Computed values

[HSE] SrAu2SnSe2S2 (space group C2, #5): calculated band gap = 1.48 eV
[GGA-PBEsol] CeGaO3 (cerium gallate) (space group Pnma, #62), (100) facet, 8.2 Å film: calculated band gap = 0.00 eV
[HSE] PdNiIn3 (space group P-3m1): calculated band gap = 0.00 eV
[HSE] GdF3 (space group Pnma): calculated band gap = 9.77 eV [experiment: GdF3 (Pnma): band gap = 11.0 eV (film)]
[PBEsol+DMFT] Hf6ZrTiN2 (space group Fm-3m, #225): calculated band gap = 0.00 eV
[HSE] Cr2Rh2C, (10-11) thin film, about 9 Å thick (on the ordered crystal's own axes), with Mo for the outermost Cr: calculated band gap = 0.00 eV
[HSE] In3N2P (space group Imm2, #44): calculated band gap = 0.00 eV
[HSE] In3Te (space group Pnma), (110) surface, 8.8 Å film: calculated band gap = 0.00 eV
[HSE] Ti3VC3 (space group Cmcm), (001) surface, 10.8 Å film: calculated band gap = 0.00 eV
[PBEsol+D3(BJ)] CaCuAuSiSe4 (space group C2) (remark: doubtful: it relaxed to a cell whose proportions differ from the given one's by over 8%): calculated band gap = 0.03 eV
[r²SCAN] MnPdTe4, (010) thin film, about 8 Å thick ({11-20} on the underlying hexagonal axes), with Fe for the outermost Mn: calculated band gap = 0.00 eV
[LAK] NbCoTe2 (space group P3m1, #156): calculated band gap = 0.59 eV
[HSE] (100) In4GaAsSb4 surface (space group Imm2, #44), 9.0 Å film: calculated band gap = 1.10 eV
[HSE] (010) PtPd5Cu6 surface (space group Cmmm, #65), 12.6 Å film: calculated band gap = 0.00 eV
[optB86b-vdW] Zn2ZrF8 (space group C2/m, #12): calculated band gap = 4.71 eV
[SG4] (11-20) HgBiAs surface (space group R3m, #160), 10.0 Å film: calculated band gap = 0.45 eV
[HSE] ZrTi2Pt3Si3 (space group P3m1, #156): calculated band gap = 1.72 eV
[GGA-PBEsol] RaBe2P2 (space group I4/mmm): calculated band gap = 0.25 eV
[HSE] WMoO6 (space group Pm, #6), 2D sheet, 2 layers: calculated band gap = 1.94 eV
[PBEsol+DMFT] PtCu4Ni2 (space group P-1): calculated band gap = 0.00 eV
[r²SCAN] Cs3Ag2Cl3IBr (space group I-4m2, #119): calculated band gap = 2.28 eV
[r²SCAN] tetragonal double perovskite barium holmium tantalate: calculated band gap = 2.81 eV
[GGA-PBEsol] Ga3NAsSb (space group Imm2, #44): calculated band gap = 0.00 eV
[PBEsol+D3] Cs2MgSi (space group Cmcm, #63): calculated band gap = 0.31 eV